Computed values

Calculations on gaseous V(OMe)4 (name: tetramethoxovanadium) with ωB97M-V//ωB97X-D3(BJ) yield a V 3d character of the orbital vacated on vertical ionization of 78 %, an O 2p character of the orbital vacated on vertical ionization of 12 %, a fraction of the vertically ionized orbital outside the occupied free-atom shells of 5 % and a root-mean-square radius of the orbital emptied on vertical ionisation of 1.1 Å.